intermetallic CaMg$_8$Pd$_4$ [I4/mmm] by DFT (r2SCAN) -> ΔH$_f$ -0.48 eV/atom
cesium rubidium zinc phosphide (Cs$_2$Rb$_2$ZnP$_2$) [R$\bar{3}$m] by r2SCAN+rVV10 -> ΔH$_f$ -0.51 eV/atom
C$_{18}$H$_{18}$O$_6$Zn [C2] by r2SCAN+rVV10 -> ΔH$_f$ -0.36 eV/atom
zinc iron fluoride (ZnFeF$_5$) [P2$_1$/c] by r2SCAN+U -> ΔH$_f$ -2.57 eV/atom
cobalt chromium telluride (CoCr$_4$Te$_8$) [P$\bar{3}$m1] by DFT (r2SCAN) -> ΔH$_f$ -0.35 eV/atom
Sr2CdZn4Sn3 [P-4m2] by DFT (r2SCAN) -> ΔH$_f$ -0.40 eV/atom
Ni$_2$PaTeO$_8$ [Cmmm] by r2SCAN+U -> ΔH$_f$ -1.86 eV/atom
yttrium cobalt silicide (YCo$_3$Si$_2$) [Imma] by DFT (r2SCAN) -> ΔH$_f$ -0.61 eV/atom
intermetallic Sr$_2$MgPt$_2$Al [Ibam] by DFT (r2SCAN) -> ΔH$_f$ -0.87 eV/atom
intermetallic Y$_2$MgPt$_2$ [Immm] by DFT (r2SCAN) -> ΔH$_f$ -1.09 eV/atom
magnesium cobalt chromium oxide (Mg$_{30}$CoCrO$_{32}$) [P4/mmm] by r2SCAN+U -> ΔH$_f$ -2.94 eV/atom
Ra2CrNbO6 [Fm-3m] by r2SCAN+U -> ΔH$_f$ -2.98 eV/atom